compound; symmetry; theory; result
GeScSbTe4; I-4m2; PET-MAD-S 1.6 (machine-learned potential); formation energy from the elements -0.5 eV atom⁻¹
cubic perovskite AgTaO3; -; GW (G0W0@PBE); theoretical E_gap 2.6 eV